First-principles data

DD-RSH-CAM gives an As_Se center in ordered Mg₀.₅Zn₀.₅Se (P4̄m2) (an ordered alloy) a r_min(As–Se), charge state q = +4 of 2.37 angstrom, an As dopant offset from the lattice site at q = +4 of 1.86 angstrom, a r_min(As–Se), charge state q = +3 of 2.43 angstrom, an As dopant offset from the lattice site at q = +3 of 1.59 angstrom, a r_min(As–Zn), charge state q = +1 of 2.48 angstrom and an As dopant offset from the lattice site at q = +1 of 0.64 angstrom.